crystal; symmetry; system; theory; remark; result
CoCu₃Sn₆(001) surface; P2₁/c; 18.2 Å thin film; r2SCAN+rVV10; -; density of electronic states g(E) within roughly 0.2 eV on either side of the Fermi level 0.440 states/eV per atom
alpha-manganese molybdate; -; Al(Mn) center (site 2 of 2), dopant: Al, 12.5%; r2SCAN+rVV10; "not the ground state; doubtful: the cell isn't fully relaxed"; "total magnetic moment per cell 34 μ_B; maximum site-projected spin moment 4.233 μ_B"